We ran r2SCAN on RbSmO2 (R-3m) and found that its shear modulus is 46.9 GPa, its Young's modulus is 118 GPa, its Poisson ratio is 0.26, its density is 6.12 g/cm³, its hydrostatic bulk modulus is 80.8 GPa and its universal anisotropy index is 0.78.
When ZrIr (Cmcm) is calculated with r2SCAN, the shear modulus is 69.2 GPa, the Young's modulus is 186 GPa, the Poisson ratio is 0.34, the density is 12.9 g/cm³, the hydrostatic bulk modulus is 200 GPa and the universal anisotropy index is 0.54.
We ran r²SCAN+U on Ba1 Ca1 Co2 Fe2 O7 (P1) and found that its shear modulus is 35.7 GPa, its Young's modulus is 95.8 GPa, its Poisson ratio is 0.34, its density is 4.77 g/cm³, its hydrostatic bulk modulus is 101 GPa and its universal anisotropy index is 0.09.
When Ba1 Cu1 Se3 Y1 (Cmcm) is calculated with r²SCAN+rVV10, the shear modulus is 29.0 GPa, the Young's modulus is 73.6 GPa, the Poisson ratio is 0.27, the density is 5.73 g/cm³, the hydrostatic bulk modulus is 52.9 GPa and the universal anisotropy index is 1.0.
When P2 Pt1 S6 (R3) is calculated with r²SCAN+rVV10, the shear modulus is 19.0 GPa, the Young's modulus is 47.6 GPa, the Poisson ratio is 0.25, the density is 4.01 g/cm³, the hydrostatic bulk modulus is 24.8 GPa and the universal anisotropy index is 7.1.
We ran r2SCAN on Hf1 Mg1 Zr2 (P4/mmm) and found that its shear modulus is 39.7 GPa, its Young's modulus is 101 GPa, its Poisson ratio is 0.28, its density is 6.97 g/cm³, its hydrostatic bulk modulus is 74.2 GPa and its universal anisotropy index is 1.5.
We ran r2SCAN on YPd9Zn2 (P4/mmm) and found that its shear modulus is 37.2 GPa, its Young's modulus is 103 GPa, its Poisson ratio is 0.39, its density is 10.6 g/cm³, its hydrostatic bulk modulus is 155 GPa and its universal anisotropy index is 3.3.
When Mg1 Sc6 Se8 (Fm-3m) is calculated with r2SCAN, the shear modulus is 50.1 GPa, the Young's modulus is 124 GPa, the Poisson ratio is 0.23, the density is 4.77 g/cm³, the hydrostatic bulk modulus is 77.8 GPa and the universal anisotropy index is 0.59.
When In1 Mn1 Rh2 (Fm-3m) is calculated with r2SCAN, the shear modulus is 79.2 GPa, the Young's modulus is 206 GPa, the Poisson ratio is 0.30, the density is 10.2 g/cm³, the hydrostatic bulk modulus is 174 GPa and the universal anisotropy index is 0.55.
We ran r2SCAN on In3 La4 Si1 (Pmm2) and found that its shear modulus is 28.5 GPa, its Young's modulus is 72.4 GPa, its Poisson ratio is 0.27, its density is 6.13 g/cm³, its hydrostatic bulk modulus is 52.7 GPa and its universal anisotropy index is 0.67.
We ran r2SCAN on La2Pt (Pnma) and found that its shear modulus is 15.7 GPa, its Young's modulus is 42.7 GPa, its Poisson ratio is 0.36, its density is 9.04 g/cm³, its hydrostatic bulk modulus is 52.3 GPa and its universal anisotropy index is 0.21.
When As2 Ba3 Sb2 Zn2 (C2/m) is calculated with r²SCAN+rVV10, the shear modulus is 24.1 GPa, the Young's modulus is 60.0 GPa, the Poisson ratio is 0.25, the density is 5.67 g/cm³, the hydrostatic bulk modulus is 38.8 GPa and the universal anisotropy index is 0.60.
When Bi2 O7 Y2 (P2_1) is calculated with r2SCAN, the shear modulus is 50.7 GPa, the Young's modulus is 132 GPa, the Poisson ratio is 0.30, the density is 7.34 g/cm³, the hydrostatic bulk modulus is 108 GPa and the universal anisotropy index is 0.10.
We ran r2SCAN on Li1 N4 Sr2 Tc1 (P2_1/m) and found that its shear modulus is 44.9 GPa, its Young's modulus is 114 GPa, its Poisson ratio is 0.27, its density is 4.74 g/cm³, its hydrostatic bulk modulus is 81.0 GPa and its universal anisotropy index is 0.48.
When Ge6 Hf1 Mn6 (P6/mmm) is calculated with r2SCAN, the shear modulus is 103 GPa, the Young's modulus is 250 GPa, the Poisson ratio is 0.22, the density is 8.59 g/cm³, the hydrostatic bulk modulus is 147 GPa and the universal anisotropy index is 0.21.
We ran r²SCAN+rVV10 on S4 Ta1 W1 (Pm) and found that its shear modulus is 39.1 GPa, its Young's modulus is 96.0 GPa, its Poisson ratio is 0.23, its density is 7.31 g/cm³, its hydrostatic bulk modulus is 42.1 GPa and its universal anisotropy index is 5.9.
When In6 Sr1 (P4/nbm) is calculated with r2SCAN, the shear modulus is 15.5 GPa, the Young's modulus is 41.0 GPa, the Poisson ratio is 0.32, the density is 6.50 g/cm³, the hydrostatic bulk modulus is 38.4 GPa and the universal anisotropy index is 2.7.
When Mo3 Sc1 (Immm) is calculated with r2SCAN, the shear modulus is 67.7 GPa, the Young's modulus is 181 GPa, the Poisson ratio is 0.34, the density is 8.31 g/cm³, the hydrostatic bulk modulus is 184 GPa and the universal anisotropy index is 0.45.
When KNaSO4 (P3m1) is calculated with r2SCAN, the shear modulus is 20.9 GPa, the Young's modulus is 53.5 GPa, the Poisson ratio is 0.28, the density is 2.72 g/cm³, the hydrostatic bulk modulus is 40.3 GPa and the universal anisotropy index is 0.30.
We ran r2SCAN on La6 Zn23 (Fm-3m) and found that its shear modulus is 36.9 GPa, its Young's modulus is 93.3 GPa, its Poisson ratio is 0.26, its density is 7.07 g/cm³, its hydrostatic bulk modulus is 66.0 GPa and its universal anisotropy index is 0.01.
When Al8 Co1 Hf2 (P4/mmm) is calculated with r2SCAN, the shear modulus is 81.4 GPa, the Young's modulus is 199 GPa, the Poisson ratio is 0.22, the density is 5.92 g/cm³, the hydrostatic bulk modulus is 120 GPa and the universal anisotropy index is 0.02.
When Ba1 Mg1 Rh1 Sr1 (R3m) is calculated with r²SCAN+rVV10, the shear modulus is 5.0 GPa, the Young's modulus is 13.9 GPa, the Poisson ratio is 0.38, the density is 4.03 g/cm³, the hydrostatic bulk modulus is 17.6 GPa and the universal anisotropy index is 2.2.
We ran r²SCAN+rVV10 on Ge3 Se1 Te3 Y8 (R-3m) and found that its shear modulus is 42.1 GPa, its Young's modulus is 104 GPa, its Poisson ratio is 0.23, its density is 5.49 g/cm³, its hydrostatic bulk modulus is 64.5 GPa and its universal anisotropy index is 0.87.
When Cs2GeSe2S (C2/m) is calculated with r²SCAN+rVV10, the shear modulus is 7.0 GPa, the Young's modulus is 18.3 GPa, the Poisson ratio is 0.31, the density is 4.06 g/cm³, the hydrostatic bulk modulus is 15.4 GPa and the universal anisotropy index is 3.4.